Calculations on the (001) surface plane of BaSiP<sub>2</sub> (No. 15) with r2SCAN yield an E<sub>surf</sub> of 0.66 J/m².
Calculations on the (101) surface plane of beta-Mo<sub>2</sub>N with r2SCAN yield an E<sub>surf</sub> of 2.31 J/m².
With PBEsol, we obtain for the (0001) surface plane of Th<sub>2</sub>NbB<sub>6</sub>C<sub>3</sub> (No. 191) an E<sub>surf</sub> of 2.64 J/m².
With r2SCAN, we obtain for the (110) surface of Cs3Te22 (I4/m) an E<sub>surf</sub> of 0.12 J/m².
With r2SCAN+rVV10, we obtain for the (101) surface plane of Sb<sub>2</sub>Se<sub>2</sub>S (No. 62) an E<sub>surf</sub> of 0.25 J/m².
With r2SCAN, we obtain for the (114) surface plane of Ni<sub>7</sub>AlAs<sub>2</sub> (No. 139) (NM calculation) an E<sub>surf</sub> of 1.64 J/m².
With r2SCAN, we obtain for the (11-20) surface plane of Co<sub>4</sub>Ga<sub>3</sub>Ge (No. 146) an E<sub>surf</sub> of 1.72 J/m².
With r2SCAN, we obtain for the (113) surface plane of MnFePd<sub>6</sub> (No. 123) an E<sub>surf</sub> of 1.74 J/m².
With r2SCAN, we obtain for the (110) surface plane of Zn<sub>2</sub>GeSiP<sub>4</sub> (No. 82) an E<sub>surf</sub> of 0.94 J/m².
With r2SCAN, we obtain for the (101) surface plane of Li<sub>2</sub>AgAsS<sub>4</sub> (No. 121) (remark: may be polar) an E<sub>surf</sub> of 0.55 J/m².
Calculations on the (311) surface plane of Sc<sub>2</sub>OsAu (No. 225) with r2SCAN yield an E<sub>surf</sub> of 1.82 J/m².
With r2SCAN+rVV10, we obtain for the (110) surface of Sr2AuSb (Fm-3m) an E<sub>surf</sub> of 0.70 J/m².